First-principles data

Within r2SCAN+rVV10, In2AlAs3 (Cc) is found to have a G of 33 GPa and a Young's modulus of 85 GPa.
Within r2SCAN, Hf3W3N (Fd-3m) is found to have a G of 97 GPa and a Young's modulus of 254 GPa.
Within r2SCAN, Sc5Th2Zr3C2N8 (Cm) is found to have a G of 116 GPa and a Young's modulus of 285 GPa.
Within r2SCAN+U, Mn4Sb2O9 (P3c1) is found to have a G of 64 GPa and a Young's modulus of 168 GPa.
Within r2SCAN+U, FeAl10Mo9O30 (P1) is found to have a G of 63 GPa and a Young's modulus of 163 GPa.
Within r2SCAN, Ti3WSi4As4 (P4mm) is found to have a G of 103 GPa and a Young's modulus of 250 GPa.
Within r2SCAN+rVV10, Ta10Te5Se14 (R3) is found to have a G of 36 GPa and a Young's modulus of 87 GPa.
Within r2SCAN, Ca2NiAu (P-1) is found to have a G of 24 GPa and a Young's modulus of 61 GPa.
Within r2SCAN, Zr3Si2AsS3 (Pmmn) is found to have a G of 76 GPa and a Young's modulus of 190 GPa.
Within r2SCAN+rVV10, UO2(SO4) (P2_1/c) is found to have a G of 22 GPa and a Young's modulus of 53 GPa.
Within r2SCAN+D4, Y4As2S3 (P2/m) is found to have a G of 21 GPa and a Young's modulus of 53 GPa.
Within r2SCAN, Rb4Nb9O16 (C2/m) is found to have a G of 64 GPa and a Young's modulus of 164 GPa.